Compound & Space group & Theory & DOS at EF [per eV per atom] \\
\hline
orthorhombic La₂NiSn₃ & Pmm2 & r2SCAN & 0.44 \\
FeAl2 & Fd-3m & r2SCAN & 0.64 \\
tetragonal Co₂PdPt₉ & P4/mmm & r2SCAN & 0.85 \\
tetragonal Sc₄PdPt₃ & P4/mmm & r2SCAN & 0.56 \\
cubic ScIrZnGa & F4̄3m & r2SCAN & 0.30 \\
Y8RhAu2 & C2/m & r2SCAN & 0.64 \\
orthorhombic YScNiCu & Amm2 & r2SCAN & 0.63 \\
hexagonal Sc₅TiAl₃ & P6₃/mcm & r2SCAN & 0.85 \\